crystal & space group & method & remark & highest Γ-point phonon frequency [1/cm] \\
\hline
cerium(IV) germanate & No. 141 & DFT (r2SCAN) & without LO-TO splitting & 827 \\